r²SCAN-D4/SMD//B3LYP-D4 gives the breaking of the Zr-O bond in a cluster model of ZrO2, ZrF3-OZr(OH)3, by HF with H3O⁺ participation in the aqueous phase (3 further explicit waters, etchant at 1 mol/L, its parts already together, a second alternative to the lowest path found, a path on which the metal first binds the new group) (remark: this method missed its lab check; the metal has fewer neighbors than in many solids, so may react far more easily than its film; the metal may hold too few waters; ωB97M-V's barriers on metals are below measured ones; forms with a further bridge, which can be much lower, were left out) a Gibbs free energy of activation ΔG‡ at 25 °C for the greatest climb from the reactants or any previously reached minimum of 59.9 kJ/mol.

DLPNO-CCSD(T)/CBS//B3LYP-D4 plus ωB97M-V/SMD solvation predicts that the aqueous cleavage of the Si-O bond of Si(OH)F2-OH by OH⁻ (1 M etchant, 3 more waters treated explicitly, associative channel) (remark: this method missed its lab check) has a Gibbs free energy of activation ΔG‡ at 25 °C for the greatest climb from the reactants or any previously reached minimum of 78.0 kJ/mol and a log10(k_Eyring/s⁻¹) per bond at 25 °C with 1 mol/L etchant of -0.9.

LC-ωPBE-D3(BJ)/SMD//B3LYP-D4 gives the splitting of the Si-H bond of the SiGe model compound Si(GeH3)3-H by the F⁻ anion in water (1 M etchant, 3 more waters treated explicitly, associative channel) (remark: this method missed its lab check) a Gibbs free energy of activation ΔG‡ at 25 °C for the greatest climb from the reactants or any previously reached minimum of 134.0 kJ/mol and a log10(k_Eyring/s⁻¹) per bond at 25 °C with 1 mol/L etchant of -10.7.

ωB97M-V/C-PCM//B3LYP-D4 gives SiH(GeH3)2-H + OH⁻ (aqueous Si-H cleavage, SiGe cluster model) (1 M etchant, 3 more waters treated explicitly, associative channel) (remark: this method missed its lab check) a Gibbs free energy of activation ΔG‡ at 25 °C for the greatest climb from the reactants or any previously reached minimum of 69.4 kJ/mol and a log10(k_Eyring/s⁻¹) per bond at 25 °C with 1 mol/L etchant of 0.6.

DLPNO-CCSD(T)/CBS//B3LYP-D4 plus ωB97M-V/SMD solvation gives Si-N bond breaking by F⁻(aq) in SiCN modeled as a Si(OH)3-NHCH3 cluster (1 M etchant, 3 more waters treated explicitly, associative channel) (remark: this method missed its lab check; ωB97M-V's Si-N barriers are far below those from measured etch rates) a Gibbs free energy of activation ΔG‡ at 25 °C for the greatest climb from the reactants or any previously reached minimum of 43.5 kJ/mol and a log10(k_Eyring/s⁻¹) per bond at 25 °C with 1 mol/L etchant of 5.2.

r²SCAN-D4/SMD//B3LYP-D4 gives the aqueous cleavage of the Si-H bond of Si(OH)-H on an edge of a ten-atom cage cut from silicon and capped with H, as on a (100) face (a cluster model of silicon) by HF2⁻ (3 further explicit waters, etchant at 1 mol/L, associative path) (remark: this method missed its lab check) a Gibbs free energy of activation ΔG‡ at 25 °C for the greatest climb from the reactants or any previously reached minimum of 59.2 kJ/mol and a log10(k_Eyring/s⁻¹) per bond at 25 °C with 1 mol/L etchant of 2.4.

LC-ωPBE-D3(BJ)/SMD//B3LYP-D4 gives the cleavage of the Si–O bond by H2SO4 in water for the SiF3-OSiH3 cluster model of SiO2 (3 extra explicit H2O, [preassociated etchant] = 1 M, associative mechanism) (remark: this method missed its lab check) a Gibbs free energy of activation ΔG‡ at 25 °C for the greatest climb from the reactants or any previously reached minimum of 69.8 kJ/mol and a log10 k (Eyring, per bond, k in s⁻¹, 25 °C, 1 M preassociated etchant) of 0.6.

PBE0-D3(BJ)/SMD//B3LYP-D4 gives the aqueous cleavage of the Si-Sb bond of SiH2(OH)-SbH2 (a cluster model of antimony-doped silicon) by OH⁻ (1 M etchant, 3 more waters treated explicitly, associative channel) (remark: this method missed its lab check) a Gibbs free energy of activation ΔG‡ at 25 °C for the greatest climb from the reactants or any previously reached minimum of 57.6 kJ/mol and a log10(k_Eyring/s⁻¹) per bond at 25 °C with 1 mol/L etchant of 2.7.